{"formula": "tetragonal AgPd₁₂Ti₃", "sg": "#123", "xc": "r2SCAN meta-GGA", "avg. Bader vol. (Ti) [Å^3]": 9.5, "avg. Bader vol. (Pd) [Å^3]": 16.3, "avg. Bader vol. (Ag) [Å^3]": 15.4}
{"formula": "tetragonal Ni₂GdP₂", "sg": "#139", "xc": "r2SCAN meta-GGA", "interband imaginary permittivity ε″ at 3 eV": 11, "interband imaginary permittivity ε″ at 5 eV": 7.9}
{"formula": "In3(BF4)2", "sg": "R-3m", "xc": "r2SCAN meta-GGA", "interband imaginary permittivity ε″ at 3 eV": 2.7, "interband imaginary permittivity ε″ at 5 eV": 0.80}
{"formula": "monoclinic HfScY₂As₄", "sg": "#10", "xc": "r2SCAN meta-GGA", "formation energy per atom [eV/atom]": -1.60}
{"formula": "rhombohedral KFeSe₂O₈", "sg": "#148", "xc": "r²SCAN+U", "mean atomic volume [Å^3/atom]": 14.6}
{"formula": "orthorhombic LiNaRb₂S₂", "sg": "#72", "xc": "r²SCAN+rVV10 shifted to the HSE06 gap", "n∞": 1.88, "high-frequency relative permittivity": 3.54, "refractive index at a wavelength of 589 nm": 1.95, "birefringence Δn at long wavelengths": 0.016, "Δn at 589 nm": 0.019, "Abbe number (νd)": 19}
{"formula": "orthorhombic AlAgTeSe", "sg": "#24", "xc": "r²SCAN+rVV10", "shortest Al–Se distance [Å]": 2.41, "shortest Al–Te distance [Å]": 2.60, "shortest Ag–Se distance [Å]": 2.69}
{"formula": "LiGdCu2As2", "sg": "P-3m1", "xc": "r2SCAN meta-GGA", "formation energy per atom [eV/atom]": -0.81}